Simulation summary

KLaNb2O6 (P4/mmm) by DFT-PBE -> ΔHf -2.9 eV atom⁻¹
AgMnFeF6 (P321) by PBE+U -> ΔHf -2.5 eV atom⁻¹
Ge5SeTe4 (R3m) by DFT-PBEsol -> ΔHf 0.1 eV atom⁻¹
LaRu3GeSi (P6/mmm) by DFT-PBEsol -> ΔHf -0.5 eV atom⁻¹
BiAlO3 (No. 160) by WC (remark: doubtful: it includes the strain energy of another functional's geometry) -> ΔHf -1.8 eV atom⁻¹
PdNiGe (No. 194) by MACE-MPA-0 (machine-learned potential) -> ΔHf -0.2 eV atom⁻¹
InGe2SbS5, sheet by BLYP (remark: doubtful: it includes the strain energy of another functional's geometry) -> ΔHf -0.2 eV atom⁻¹
NbTiS4 (No. 164) by PBE+D3(BJ) -> ΔHf -1.3 eV atom⁻¹